First-principles data

Formula; Space group; Case; Method; Calculated energy of the lowest unoccupied state relative to the highest occupied state [eV]
Si8C7Ge; F-43m; -; PBEsol; 0.000
monoclinic Na₅NpO₆ (sodium neptunium oxide); C2/m, no. 12; neutral Np_Na (site 2 of 3), 36-atom supercell; LDA+U; 1.091